DFT results

According to r2SCAN, ScHf3Ga12 (space group P4mm) has a density of states at the Fermi level of 0.21 per eV per atom. According to r2SCAN+rVV10, RbPuSn₂F₈ (space group P2/m, #10) has a hole effective mass along [010] of 39 m_0.